La3Al3Si (No. 44) by PBEsol -> average volume per atom 25.8 Å^3/atom
RuCu3Al4 (P4/mmm), Ga substituting for Al, 1 in 16 by MACE-MPA-0 (machine-learned potential) -> ΔE_sub 0.53 eV
Ta2V3Sn (No. 194), neutral hydrogen interstitial, supercell of 36 atoms by r2SCAN -> average DOS within approximately ±0.4 eV of the Fermi level 1.006 states/eV per atom
Ni5Ga2Si(100) slab (No. 139), 7.3 Å slab by r²SCAN+rVV10 -> average DOS within approximately ±0.2 eV of the Fermi level 0.703 states/eV per atom
IrInO4(001) slab (No. 13), 10.6 Å slab by HSE06 (remark: doubtful: it includes the strain energy of another functional's geometry) -> E_surf 1.15 J m-2
BeZnGe2As4(100) slab (No. 121), 13.8 Å slab by optPBE-vdW (remark: doubtful: it includes the strain energy of another functional's geometry) -> E_surf 0.94 J m-2
Sn2Ge3 (I41), neutral Ge-on-Sn antisite, 30-atom cell, Sn-rich by vdW-DF3-opt1 (remark: doubtful: it includes the strain energy of another functional's geometry) -> ΔEf 0.00 eV
Ta3Nb4 (No. 139), tungsten substitutional on tantalum (site 1 of 2), site fraction 1/15 by PET-OMat-S (machine-learned potential) -> ΔE_sub -0.02 eV
InAl5 (No. 123), silicon substitutional on aluminum (site 1 of 3), site fraction 1/20 by r2SCAN -> ΔV_atom/V_atom -0.741 %
La2PtPd2 (No. 71) by MACE-MPA-0 (machine-learned potential) -> lowest ω_opt(Γ) (< 0 if imaginary) 48.46 cm^-1
In2PBi (No. 122) by PBEsol -> average volume per atom 30.9 Å^3/atom
HfTi2N2 (Immm) by MACE-MPA-0 (machine-learned potential) -> formation energy -1.56 eV atom⁻¹
Ag3Cu(11-20) slab (No. 187), 5.6 Å slab by LDA (remark: doubtful: it includes the strain energy of another functional's geometry) -> E_surf 1.36 J m-2
Nb3W3PtAl (No. 146) by HSE06 -> average DOS within approximately ±0.4 eV of the Fermi level 0.773 states/eV per atom
MgPbSSe (No. 10) by PBEsol -> electron effective mass 0.27 m₀
AgP2F12 (No. 2), sheet, 2 ML by vdW-DF3-opt2 (remark: doubtful: the average over energy may be far from the value at the Fermi level itself, and can even change the other way) -> average DOS within approximately ±0.2 eV of the Fermi level 0.369 states/eV per atom
TaRhP (No. 157), neutral phosphorus vacancy (3-fold site), 27-atom host supercell, chemical potentials taken from the elemental phases by PET-MAD-S 1.6 (machine-learned potential) -> ΔEf 3.54 eV
SbInSeTe2 (No. 160), sheet, 1L nanosheet by LDA (remark: doubtful) -> ionization potential 4.95 eV
BiSb2GaTe6 (No. 8) by HSE06+D3 -> computed band-gap energy 0.68 eV
CdHg2Se2Te (No. 8), bromine substitutional on tellurium, site fraction 1/6 by PET-OMat-S (machine-learned potential) -> ΔE_sub -0.74 eV
Ba2Y2O5(010) slab (No. 12), 8.5 Å slab by LDA -> CBM depth below vacuum 0.67 eV
Fr5Br4I (Immm), (100) surface, 7.9 Å film by HSE06 -> computed band-gap energy 4.06 eV
PbCd2SeTe2 (No. 8) by PBEsol -> average volume per atom 35.3 Å^3/atom
CrTe2I (No. 12), sheet, 1L nanosheet by HISS -> computed band-gap energy 1.56 eV